DFT results

1. Ta4Co7Ge6 [Im-3m]: GGA-PBE bulk modulus 201 GPa